{"formula": "Sc₃AsSe₂", "sg": "Immm, orthorhombic", "xc": "r2SCAN", "min. plasma freq. over all directions [eV]": 3.87, "plasma frequency maximized over polarization directions [eV]": 5.20, "a-axis plasma frequency [eV]": 4.54, "ω_p,b [eV]": 5.20, "c-axis plasma frequency [eV]": 3.87, "root-mean-square Fermi speed ⟨v_F²⟩^(1/2) [10⁵ m/s]": 5.74}
{"formula": "SbTeSe3", "sg": "P21/m", "xc": "r2SCAN+rVV10", "min. plasma freq. over all directions [eV]": 1.43, "plasma frequency maximized over polarization directions [eV]": 3.50, "a-axis plasma frequency [eV]": 1.46, "ω_p,b [eV]": 3.25, "c-axis plasma frequency [eV]": 3.50, "root-mean-square Fermi speed ⟨v_F²⟩^(1/2) [10⁵ m/s]": 5.09}
{"formula": "La₄Pt₂Bi", "sg": "Cmcm, orthorhombic", "xc": "r2SCAN+rVV10", "min. plasma freq. over all directions [eV]": 1.77, "plasma frequency maximized over polarization directions [eV]": 2.38, "a-axis plasma frequency [eV]": 2.18, "ω_p,b [eV]": 1.77, "c-axis plasma frequency [eV]": 2.38, "root-mean-square Fermi speed ⟨v_F²⟩^(1/2) [10⁵ m/s]": 2.91}
{"formula": "Ti₄GeN₃", "sg": "P6₃/mmc, hexagonal", "xc": "r2SCAN", "min. plasma freq. over all directions [eV]": 4.17, "plasma frequency maximized over polarization directions [eV]": 4.41, "a-axis plasma frequency [eV]": 4.41, "ω_p,b [eV]": 4.41, "c-axis plasma frequency [eV]": 4.17, "root-mean-square Fermi speed ⟨v_F²⟩^(1/2) [10⁵ m/s]": 4.26}
{"formula": "Ta6Nb5Rh", "sg": "Immm", "xc": "r2SCAN", "min. plasma freq. over all directions [eV]": 5.35, "plasma frequency maximized over polarization directions [eV]": 6.88, "a-axis plasma frequency [eV]": 5.35, "ω_p,b [eV]": 6.88, "c-axis plasma frequency [eV]": 5.57, "root-mean-square Fermi speed ⟨v_F²⟩^(1/2) [10⁵ m/s]": 5.10}
{"formula": "ZrNiAl-type LaPdSn", "xc": "r2SCAN", "min. plasma freq. over all directions [eV]": 1.71, "plasma frequency maximized over polarization directions [eV]": 2.75, "a-axis plasma frequency [eV]": 1.71, "ω_p,b [eV]": 1.71, "c-axis plasma frequency [eV]": 2.75, "root-mean-square Fermi speed ⟨v_F²⟩^(1/2) [10⁵ m/s]": 4.11}
{"formula": "Mn₂Pd₄AlSn", "sg": "R-3m, rhombohedral", "xc": "r2SCAN", "min. plasma freq. over all directions [eV]": 5.45, "plasma frequency maximized over polarization directions [eV]": 5.97, "a-axis plasma frequency [eV]": 5.97, "ω_p,b [eV]": 5.97, "c-axis plasma frequency [eV]": 5.45, "root-mean-square Fermi speed ⟨v_F²⟩^(1/2) [10⁵ m/s]": 7.69}
{"formula": "HoMn₂Ge₂", "sg": "I4/mmm, tetragonal", "xc": "r2SCAN", "min. plasma freq. over all directions [eV]": 1.58, "plasma frequency maximized over polarization directions [eV]": 2.02, "a-axis plasma frequency [eV]": 1.58, "ω_p,b [eV]": 1.58, "c-axis plasma frequency [eV]": 2.02, "root-mean-square Fermi speed ⟨v_F²⟩^(1/2) [10⁵ m/s]": 1.93}